Within RPBE//r²SCAN+rVV10, the reaction O-AlMe(OH)* + H2O → O-Al(OH)2* + CH4 (co-reactant's ligand exchange; following O-H* + AlMe3 → O-AlMe2* + CH4 and then O-AlMe2* + H2O → O-AlMe(OH)* + CH4; the grafted Al is bonded to one O and one OH of the surface) on α-cristobalite SiO2(101) with 4.9 single silanols per nm² (1.63 nm² cell) (remark: not checked against measurements; includes a rearrangement of the surface) is found to have an adsorption energy before reaction (negative if bound) of -0.74 eV.
Within r²SCAN+rVV10, the band of the C-H stretch of CH3 bonded to three Ru (the higher in wavenumber of 2 such; one mode per cell) at the reacting site after the step AlMe3 → AlMe2* + Me* on Ru(0001), with a quarter layer of O in hcp hollows (2×2) (1.0 nm² cell) (remark: the product may have lower forms) is found to have a mean length of the stretching bonds of 1.097 Å and a Cartesian force constant between the bond's two atoms (along the bond) of 29.4 eV/Å².
oxidation by aqueous ClO⁻ of the Si–H bond in silicon modeled as a Si(SiH₃)₂(OH)–H cluster (1 M etchant, +3 explicit H2O, multi-step oxidation) was studied in ωB97M-V/SMD//B3LYP-D4 (remark: this method missed its lab check), where its electronic energy of the reactant complex relative to the separated reactants equals -45.2 kJ/mol, its electronic energy of the first transition state relative to the separated reactants (Si-O forms) equals -41.6 kJ/mol, its electronic energy of the intermediate relative to the separated reactants (adduct) equals -49.4 kJ/mol, its electronic energy of the second transition state relative to the separated reactants (H-O forms, Si-H breaks and O-Cl breaks) equals 4.0 kJ/mol and its electronic energy of the product complex relative to the separated reactants equals -480.9 kJ/mol.
A Ga atom (bonded to 4 O; 2.35 Å from the defect) at interstitial H (charge -1; as a hydroxyl; nearest metals Ga at 2.3 Å, Zn at 2.6 Å, In at 2.7 Å, Ga at 2.7 Å and Ga at 3.0 Å) in amorphous indium gallium zinc oxide with an atomic ratio of In:Ga:Zn = 3:2:1 was studied in LAK on r²SCAN geometries (remark: such values missed their lab check; a learned potential made the glass; it may ionize in a larger cell; metals trap two of the electrons, and in HSE06 such forms are almost never as stable as charge +1), where its quadrupole coupling C_Q of ⁷¹Ga equals -16.3 MHz.
Within PBEsol, B at the bcc W Σ17 (530)[001] symmetric tilt grain boundary (solute coverage of one atom per 0.88 nm²) (remark: the same calculation in r2SCAN missed its lab check) is found to have a segregation energy from an interstitial site in bulk W (negative if bound) (most stable site) of -3.86 eV.
An O atom (bonded to 1 In and 2 Ga; 3.97 Å from the defect) at an O vacancy holding two H (charge +2; as one H on metal and a hydroxyl; the missing O was bonded to 3 Ga; nearest metals Ga at 2.0 Å, Ga at 2.1 Å, Ga at 2.3 Å, Ga at 2.8 Å and Ga at 3.1 Å) in a-InGaO (In:Ga = 1:2) was studied in HSE06 on r²SCAN geometries (remark: such values missed their lab check; a learned potential made the glass), where its quadrupole coupling C_Q of ¹⁷O equals 6.26 MHz.
An O atom (bonded to 3 Ga; 2.70 Å from the defect) at an O vacancy (charge +2; the missing O was bonded to 2 Ga and 1 Zn; nearest metals Ga at 1.9 Å, Ga at 2.1 Å, Zn at 2.5 Å, Ga at 3.4 Å and Ga at 3.5 Å) in a-GaZnO (Ga:Zn = 2:1) was studied in HSE06 on r²SCAN geometries (remark: such values missed their lab check; a learned potential made the glass), where its quadrupole coupling C_Q of ¹⁷O equals 4.33 MHz.
Within LAK on r²SCAN geometries, a Zn atom (bonded to 4 O; 3.52 Å from the defect) at an O vacancy holding two H (charge +2; as one H on metal and a hydroxyl; the missing O was bonded to 1 In, 1 Ga and 2 Zn; nearest metals Zn at 2.0 Å, Zn at 2.0 Å, In at 2.2 Å, Ga at 2.4 Å and Zn at 3.4 Å) in amorphous indium gallium zinc oxide with an atomic ratio of In:Ga:Zn = 1:1:2 (remark: such values missed their lab check; a learned potential made the glass) is found to have a quadrupole coupling C_Q of ⁶⁷Zn of 18.7 MHz.
An O atom (bonded to 3 In; 3.49 Å from the defect) at interstitial H (charge -1; as H on metal; nearest metals In at 1.9 Å, In at 2.8 Å, In at 2.8 Å, In at 3.1 Å and In at 3.5 Å) in non-crystalline In₂O₃ was studied in r2SCAN (remark: not checked against measurements; a learned potential made the glass; usually not the lowest form at this charge; without the cell's charged background, about 0.2 eV higher per unit of positive charge; with the core hole its sign may differ), where its initial-state O 1s binding-energy shift (relative to its element's mean in the defect-free film) equals 0.19 eV and its initial-state O 1s binding-energy shift (relative to the same atom without the defect) equals -0.04 eV.
Within r²SCAN+rVV10//rev-vdW-DF2, Rh(acac)(cod) adsorbed on Rh(211) precovered with 11.2 B per nm² (1.78 nm² cell, acac: acetylacetonate, cod: 1,5-cyclooctadiene) (remark: the same calculation in rev-vdW-DF2 missed its lab check on clean surfaces; the surface itself rearranges; the clean surface was searched harder than the layer; the slab's lower magnetic state isn't used; it binds differently on the clean surface) is found to have a change in adsorption energy from the clean surface (positive if weaker) of 0.69 eV.
Within B3LYP-D4/C-PCM, the first transition state in the aqueous cleavage of the Ge-Ge bond of Ge(OH)2F-GeH3 (a cluster model of germanium) by water (3 further explicit waters, in pure water, associative path; at this point: Ge-O forms and 2 H transfers) is found to have a Ge-Ge distance (bond to the leaving group) of 2.438 Å, a magnitude of the imaginary frequency of 689 cm-1, a Ge-O distance (forming bond) of 1.975 Å and an angle between the forming bond and the bond to the leaving group of 98 degrees.
interstitial B near the interface of SiO2 on Si3N4 (1.1 Å into the amorphous Si3N4 from interface 2, bonded to 1 N + 2 O at charge +3, bonded to 1 N + 1 O + 1 Si at charge -1) was studied in HSE06 (remark: one site in one model; a metastable level; includes a wider rearrangement of the stack; not converged with the cell's size; this method missed its lab check; includes rebonding), where its vertical level above valence band of amorphous Si3N4 (charge 0 to -1) equals 4.16 eV, its relaxation energy after the vertical transition (charge 0 to -1) equals 3.12 eV and its mass-weighted displacement ΔQ between the charge states (0/-1) equals 16.0 amu^½ Å.
The etch step *NH + HF(g) → F (on 1 W) + *NH-H (HF splitting its H-F bond; once the site has reacted with 1 HF) on bare tetragonal W2N(001), of the β-Mo2N type (1.46 nm² slab cell) was studied in rev-vdW-DF2//r²SCAN+rVV10 (remark: not checked against measurements; its electronic state is in doubt; the surface is metastable, as it has a lower form), where its adsorption energy before reaction (negative if bound) equals -0.67 eV and its reaction energy (from the separated reactants to the product) equals -1.91 eV.
The vacancy–germanium complex (V_{Ga}–Ge_{Ga}) in alpha-GaN (total spin moment of 1 μB in the -1 charge state and 0 μB in the -2 charge state) was studied in r²SCAN + one-dimensional multiphonon theory with HSE06 coupling (remark: from an extrapolated curve; other routes probably dominate; such values missed their lab check badly, and real capture can be far faster), where its direct multiphonon capture cross-section at 300 K (hole capture at charge -2) equals 1.9e-20 cm².
Within one-shot HSE06 on r²SCAN+rVV10 orbitals and geometries, a free-standing (001) slab of antipolar orthorhombic (Pbca) ZrO₂ with 6 cation layers (planes indexed in a 10.1 Å × 5.3 Å × 5.1 Å cell, no surface passivation, 2 substitutional Gd (Zr site, 2nd cation layer) and 1 vacant O site per 53 Å² cell) (remark: not checked against measurements) is found to have a solution energy (taking up bixbyite Gd2O3 and giving off monoclinic ZrO2) of -0.394 eV per Gd.
The vacancy–nitrogen complex (V_{Al}–N_{O}) in rhombohedral LaAlO₃ (charge +2, C1 symmetry, local vibrational mode: the highest of 3 found about its light atoms) was studied in r2SCAN, where its share of the mode's kinetic energy (on the defect's N) equals 0.51, its share of the mode's kinetic energy (on an O 1.26 Å from the defect's N) equals 0.32, its share of the mode's kinetic energy (on an O 1.27 Å from the defect's N) equals 0.16 and its angle of the motion from the c axis (for the defect's N) equals 79 degrees.
Ga on Al's site near the interface of Al2O3 on cation-terminated In0.5Ga0.5As(001) (1.6 Å into the amorphous Al2O3 from interface 2, the lower cation-terminated (001) face of In0.5Ga0.5As against Al2O3, at a site bonded to 4 O, Fermi level at the VBM of In0.5Ga0.5As, against α-Ga and fcc Al) was studied in HISS (remark: one site in one model; includes a wider rearrangement of the stack; a hybrid's energy for a metal is a doubtful reference; not checked against measurements), where its formation energy (charge 0) equals 2.45 eV.
The reaction Si-C + HBr → Si-Br + H-C of one molecule with one Si-C bond in CH₂-bridged OSG (SiCOH) with CH₂ at 25% of the bridging sites (modeled as Si₃₂C₁₆O₄₈H₃₂) (single typical site: bond length 1.85 Å, Si under attack with 2 O and 2 C neighbors, departing C with 2 H and 2 Si neighbors and angles to the bond of 110°, 110° and 111°) was studied in r²SCAN+rVV10 (remark: this method missed its lab check on reaction energies; the glass is a bond-switching model), where its free energy of reaction (each gas at 1 bar, 25 °C) equals 0.65 eV, its free energy of reaction (each gas at 1 bar, 400 °C) equals 1.21 eV and its free energy of reaction (each gas at 1 bar, 900 °C) equals 1.94 eV.
a single Co adatom at a close-packed step of Ta(110) was studied in transition-state theory on PBEsol (remark: the same calculation in r2SCAN+rVV10 missed its lab check on barriers; functionals disagree on its spin), where its rate per path of hopping along the step's foot (25 °C) equals 2000 s⁻¹, its rate per path of hopping along the step's foot (100 °C) equals 140000 s⁻¹, its rate per path of hopping along the step's foot (250 °C) equals 1.7e+07 s⁻¹ and its rate per path of hopping along the step's foot (400 °C) equals 2.4e+08 s⁻¹.
CoAl (space group Pm-3m) (in tension along [100], other stresses relaxed) was studied in r2SCAN (remark: run without spin, though a magnetic state lies lower at the highest stress; past the first instability in r2SCAN), where its true tensile stress (at 57.5% tensile strain) equals 47.9 GPa, its true tensile stress (at 60% tensile strain) equals 48.3 GPa, its true tensile stress (at 62.5% tensile strain) equals 48.5 GPa, its true tensile stress (at 65% tensile strain) equals 48.4 GPa, its true tensile stress (at 67.5% tensile strain) equals 47.9 GPa and its true tensile stress (at 70% tensile strain) equals 47.3 GPa.
gas-phase abstraction from Si(OCH₃)₄ by atomic bromine to form Si(OCH₂)(OCH₃)₃ and HBr was studied in PBE0-D3(BJ)//ωB97X-D3(BJ), where its reaction enthalpy at 298 K equals 32.8 kJ/mol.
Randomly placed Re atoms on Al sites in RuAl (space group Pm3̄m) (concentration 6% on the aluminum sublattice, 2.8 per 100 sites overall) was studied in PBEsol, where its density equals 8.58 g/cm³ and its volume change from the perfect crystal with as many sites (uncertain by 0.5 points or more) equals 0.5 %.
Within r²SCAN on HSE06 geometries, the vacancy–scandium complex (V_{Mg}–Sc_{Mg}) in rock-salt MgO (charge 0, spin 1/2, about Cs symmetry, nucleus: O with 6 Mg at 2.08 to 2.14 Å, 2.93 Å from the atom with the most spin) (remark: HSE06, which gave the structure, may spread the hole too far; in a test radical the isotropic part was over 25% off the all-electron value) is found to have an isotropic ¹⁷O hyperfine coupling a of -4.38 MHz and an axial ¹⁷O hyperfine coupling b (A∥ = a + 2b) of -6.57 MHz.
An O atom (bonded to 3 In and 1 Ga; 3.99 Å from the defect) at an O vacancy with one H 3.3 Å away (charge -1; as H on metal; the missing O was bonded to 2 Ga and 1 Zn; the metals nearest to the vacant site are Ga at 1.6 Å, In at 2.0 Å, Ga at 2.2 Å, Zn at 3.3 Å and In at 3.7 Å) in amorphous indium gallium zinc oxide with an atomic ratio of In:Ga:Zn = 10:1:1 was studied in r2SCAN (remark: not checked against measurements; a learned potential made the glass; it may ionize in a larger cell; metals trap two of the electrons, and in HSE06 such forms are almost never as stable as charge +1; includes a lasting rearrangement of the glass; without the cell's charged background, about 0.2 eV higher per unit of positive charge; with the core hole its sign may differ), where its initial-state O 1s binding-energy shift (relative to its element's mean in the defect-free film) equals 0.55 eV and its initial-state O 1s binding-energy shift (relative to the same atom without the defect) equals 0.42 eV.